Q: What does DFT (PBEsol) give for a neutral N vacancy in CaZr20Nb6N27 (Fm-3m)?
A: The total magnetic moment change ΔM upon vacancy formation is 0.00 Bohr magnetons.

Q: What does DFT (r2SCAN) give for a neutral C vacancy in Hf2VCrC3 (Cm)?
A: The total magnetic moment change ΔM upon vacancy formation is 1.44 Bohr magnetons.

Q: What does DFT (r2SCAN) give for the neutral point defect V_Fe in FeNiGa (P-3m1, no. 164)?
A: The total magnetic moment change ΔM upon vacancy formation is -1.76 Bohr magnetons.

Task: estimate the r2SCAN+D4 result for the neutral point defect V_Se in PtGeSe4 (P2/m, no. 10).
Answer: total magnetic moment change ΔM upon vacancy formation 0.00 Bohr magnetons

Task: estimate the DFT (r2SCAN) result for the neutral point defect V_Cu in Ni2CuAl3 (Cmmm, no. 65).
Answer: total magnetic moment change ΔM upon vacancy formation 0.00 Bohr magnetons

Q: What does DFT (r2SCAN) give for a neutral W vacancy in YMgWO5 (Pbam)?
A: The total magnetic moment change ΔM upon vacancy formation is 0.00 Bohr magnetons.

Q: What does DFT (r2SCAN) give for a neutral O vacancy in LaBiAl2O6 (R3)?
A: The total magnetic moment change ΔM upon vacancy formation is 0.00 Bohr magnetons.

Task: estimate the DFT (r2SCAN) result for the neutral point defect V_Cu in Cs6Cu12ScTi2Mo2ReTe8Se12S4 (C2, no. 5).
Answer: total magnetic moment change ΔM upon vacancy formation 1 Bohr magnetons

Q: What does DFT (r2SCAN) give for the neutral point defect V_Ga in Sc2CoGa (Fm-3m, no. 225)?
A: The total magnetic moment change ΔM upon vacancy formation is 0.00 Bohr magnetons.

Task: estimate the r2SCANh result for the neutral point defect V_N in BeThN2 (P21, no. 4).
Answer: total magnetic moment change ΔM upon vacancy formation 1 Bohr magnetons

Q: What does DFT (r2SCAN) give for the neutral point defect V_Nb in Nb7Ru6B8 (P6/m, no. 175)?
A: The total magnetic moment change ΔM upon vacancy formation is 0.00 Bohr magnetons.

Q: What does DFT (r2SCAN) give for the neutral point defect V_Bi in BiFeCl4 (Pban, no. 50)?
A: The total magnetic moment change ΔM upon vacancy formation is 0.49 Bohr magnetons.

Task: estimate the DFT (r2SCAN) result for the neutral point defect V_N in Zr8C3N2 (C2/m, no. 12).
Answer: total magnetic moment change ΔM upon vacancy formation 0.00 Bohr magnetons

Task: estimate the DFT (r2SCAN) result for the neutral point defect V_N in Li2ZrN2 (lithium zirconium nitride) (P-3m1, no. 164).
Answer: total magnetic moment change ΔM upon vacancy formation 0.00 Bohr magnetons

Q: What does DFT (r2SCAN) give for the neutral point defect V_N in MnPaU3N8 (I4mm, no. 107)?
A: The total magnetic moment change ΔM upon vacancy formation is 2.97 Bohr magnetons.

Task: estimate the DFT (r2SCAN) result for the neutral point defect V_O in K5Mo4AsO16 (P-1, no. 2).
Answer: total magnetic moment change ΔM upon vacancy formation 0.00 Bohr magnetons